DFT results

Compound; Space group; System; Functional; Remark; Result
tetragonal rutile tin dioxide; -; (V_{Sn} + F_{O}) complex, charge -3, atom: O with 2 Sn at 1.92 to 1.95 Å, 2.2 Å from the defect; PBEsol ΔSCF on r2SCAN geometries; such values missed their lab check; O 1s BE shift vs. pristine crystal -2.48 eV
a-InGaZnO₄ (low density, 5.53 g/cc); -; "O atom (neighbours Zn at 1.91 Å (which has 3 O), Ga at 1.93 Å (4 O), Zn at 2.12 Å (4 O), In at 2.26 Å (5 O); 2.48 Å from the defect) at an O vacancy (charge +2; the missing O was bonded to 2 In and 1 Zn; nearest metals In at 2.2 Å, In at 2.4 Å, Zn at 2.6 Å, Zn at 3.7 Å and Zn at 3.7 Å)"; HSE06 ΔSCF on r2SCAN geometries; "not checked against measurements; a learned potential made the glass; without the cell's charged background, about 0.2 eV higher per unit of positive charge"; O 1s core-level shift (CLS) from the mean O binding energy in the pristine film 0.70 eV
beta-Ga2O3; C2/m; S on O's site next to interstitial O, charge 0, on the O site with 3 Ga at 1.84 to 1.94 Å, atom: O with 1 S at 1.55 Å and 2 Ga at 1.97 Å, part of the defect; HSE06 ΔSCF on r2SCAN geometries; such values missed their lab check; O 1s XPS chemical shift vs. the mean of all oxygen sites in the defect-free crystal 0.67 eV
amorphous In-Zn oxide (In:Zn = 1:1); -; "O atom (neighbours Zn at 1.91 Å (which has 4 O), Zn at 1.93 Å (3 O), In at 2.19 Å (5 O), In at 2.41 Å (6 O); 3.43 Å from the defect) at an O vacancy (charge +2; the missing O was bonded to 2 In and 1 Zn; nearest metals In at 2.0 Å, In at 2.1 Å, Zn at 2.8 Å, Zn at 3.3 Å and Zn at 3.5 Å)"; LAK ΔSCF on r2SCAN geometries; "not checked against measurements; a learned potential made the glass; without the cell's charged background, about 0.2 eV higher per unit of positive charge"; O 1s core-level shift (CLS) from the mean O binding energy in the pristine film 0.42 eV
indium gallium oxide (amorphous, 2 In per 1 Ga); -; "O atom (of a hydroxyl; neighbours Ga at 1.91 Å (which has 5 O), In at 2.32 Å (6 O); H at 0.973 Å; 0.97 Å from the defect) at interstitial H (charge +1; as a hydroxyl; nearest metals Ga at 2.4 Å, In at 2.7 Å, Ga at 2.8 Å, Ga at 3.0 Å and In at 3.2 Å)"; r2SCAN ΔSCF; "a learned potential made the glass; without the cell's charged background, about 0.2 eV higher per unit of positive charge"; O 1s core-level shift (CLS) from the mean O binding energy in the pristine film 1.21 eV
amorphous In-Ga-Zn-O (In:Ga:Zn = 2:3:1); -; "O atom (neighbours Ga at 1.91 Å (which has 4 O), Zn at 2.08 Å (4 O), In at 2.25 Å (5 O), In at 2.31 Å (5 O); 2.26 Å from the defect) at an O vacancy (charge +2; the missing O was bonded to 1 In and 2 Ga; nearest metals In at 2.2 Å, Ga at 2.2 Å, Ga at 2.3 Å, In at 3.4 Å and Zn at 3.4 Å)"; r2SCAN ΔSCF; "not checked against measurements; a learned potential made the glass; without the cell's charged background, about 0.2 eV higher per unit of positive charge"; O 1s core-level shift (CLS) from the mean O binding energy in the pristine film 0.51 eV
am-SiO₂ with a surface OH concentration of 4.1 per nm²; -; "O atom (in a molecule with no bond to the surface; bonded to P; accepting 2 H bonds from O) of intact adsorbed BuPO3H2, surface concentration Γ = 0.69 nm⁻²"; HSE06 ΔSCF on r2SCAN+rVV10 geometries; "not checked against measurements; one small patch, and a learned potential made the glass; the surface is metastable, as it has a lower form"; core-level O 1s binding-energy shift (relative to O bonded to P in gaseous BuPO3H2) 0.43 eV
SiO2 on Si(001) under 1.5% biaxial tension; -; "O atom (bonded to 2 Si at 1.56 to 1.75 Å with an angle of 161°; 2.3 Å from the defect's centre; 4.9 Å into the amorphous SiO2 from the interface) at interstitial H (charge -1; 5.3 Å into the amorphous SiO2 from the interface) in a stack"; HSE06 ΔSCF; "atoms' shifts narrowly missed their lab check; one small model of the interface"; E_B(O 1s, with defect) − E_B(O 1s, same atom without defect) -2.77 eV
amorphous HfO2 and amorphous SiO2 between TiN(001) electrodes with 1.7 more O per nm²; -; "O atom (bonded to 3 Hf at 2.05 to 2.25 Å; 2.8 Å from the defect's centre; 4.3 Å into the amorphous HfO2 from the electrode's outer plane) at N on O's site (2.0 Å into the amorphous HfO2 from the electrode's outer plane) in a stack"; LAK ΔSCF on r2SCAN geometries; "atoms' shifts narrowly missed their lab check; one small model of the interface; the shift's zero is unsure by a few tenths of an eV"; O 1s CLS vs. the mean BE 3–5.5 Å from the metal in defect-free a-HfO₂ -0.10 eV
Si₀.₅Ge₀.₅(100) with every Si–Ge dimer saturated by OH (on Si) and H (on Ge), adjacent dimers in a row oppositely oriented; -; "O atom (in ClMoO2; bonded to Mo; accepting an H bond from O; one of 2 alike) of the adsorbed product of the step O-H* + MoO2Cl2 → O-MoO2Cl* + HCl, surface concentration Γ = 0.82 nm⁻²"; r2SCAN ΔSCF on r2SCAN+rVV10 geometries; "not checked against measurements; one random arrangement of the alloy; the product may have lower forms; less sure, as electrons probably drifted into a level that the hole pulls down"; "O 1s XPS chemical shift referenced to the O atom bonded to Mo in the free MoO₂Cl₂ molecule -2.89 eV; final-state component ΔE_final of the O 1s shift from O bonded to Mo in MoO₂Cl₂ gas -2.23 eV"
adsorbate-free (111) surface of CoSi₂ with Si/Co/Si as its top three atomic layers; -; O atom (bonded to 3 Si of the surface) of reacted O3 (split into 2 × O (on Si) and O (on Co and Si)), surface concentration Γ = 0.91 nm⁻²; r2SCAN ΔSCF on r2SCAN+rVV10 geometries; "not checked against measurements; other products may be lower"; "core-level O 1s binding-energy shift (relative to O bonded to 2 O in gaseous O3, after adding the adsorbate-free surface's work function) -10.72 eV; initial-state part of the O 1s shift (relative to O bonded to 2 O in gaseous O3, after adding the adsorbate-free surface's work function) -6.36 eV; final-state (screening) part of the O 1s shift (relative to O bonded to 2 O in gaseous O3, after adding the adsorbate-free surface's work function) -4.36 eV"
amorphous In-Ga-Zn-O (In:Ga:Zn = 4:2:3); -; "O atom (neighbours In at 2.05 Å (which has 5 O), In at 2.06 Å (5 O), In at 2.14 Å (5 O); 2.54 Å from the defect) at an O vacancy holding one H (charge -1; as H on metal; the missing O was bonded to 3 In and 1 Zn; nearest metals In at 1.9 Å, In at 2.2 Å, In at 2.2 Å, In at 2.4 Å and Zn at 2.9 Å)"; LAK ΔSCF on r2SCAN geometries; "not checked against measurements; a learned potential made the glass; it may ionize in a larger cell; metals trap two of the electrons, and in HSE06 such forms are almost never as stable as charge +1; without the cell's charged background, about 0.2 eV higher per unit of positive charge"; O 1s core-level shift (CLS) from the mean O binding energy in the pristine film -1.75 eV
baddeleyite (zirconia); -; (Oᵢ + Hᵢ) complex, charge -1, atom: O with 3 Zr at 2.09 to 2.14 Å and 3 O at 2.32 to 2.63 Å, 2.3 Å from the defect; r2SCAN ΔSCF; such values missed their lab check; "O 1s XPS chemical shift vs. the equivalent site in the defect-free crystal -0.66 eV; O 1s XPS chemical shift vs. the mean of all oxygen sites in the defect-free crystal -0.89 eV; initial-state term of ΔE_B(O 1s) (defective minus perfect crystal, same site) -0.57 eV; core-hole screening component of the oxygen 1s XPS chemical shift vs. the same crystallographic site in the defect-free crystal -0.09 eV"
pristine β-Si₃N₄(0001); -; O atom (bonded to O, and to Si of the surface) of intact adsorbed O2, surface concentration Γ = 0.67 nm⁻²; PBEsol ΔSCF on r2SCAN+rVV10 geometries; "not checked against measurements; the surface is metastable, as it has a lower form; at best metastable, as a reacted form is lower; less sure, as electrons probably drifted into a level that the hole pulls down"; shift in O 1s core ionisation energy relative to oxygen attached to 2 H in H₂O gas -2.71 eV
amorphous In-Ga-Zn-O (In:Ga:Zn = 1:1:4); -; "O atom (neighbours Ga at 1.90 Å (which has 4 O), Zn at 1.94 Å (4 O), Zn at 1.98 Å (3 O), Zn at 2.06 Å (4 O); 3.45 Å from the defect) at an O vacancy (charge 0; the missing O was bonded to 4 Zn; nearest metals Zn at 1.5 Å, Zn at 1.8 Å, Zn at 1.9 Å, Zn at 2.8 Å and Zn at 3.3 Å)"; LAK ΔSCF on r2SCAN geometries; "not checked against measurements; a learned potential made the glass"; O 1s core-level shift (CLS) from the mean O binding energy in the pristine film 0.25 eV
alpha-Al2O3; R-3c; La on Al's site next to interstitial H, charge -1, atom: O with 3 Al at 1.74 to 1.91 Å, 1 La at 2.16 Å and 1 O at 2.27 Å, 2.0 Å from the defect; HSE06 ΔSCF on r2SCAN geometries; such values missed their lab check; O 1s BE shift vs. pristine crystal -1.25 eV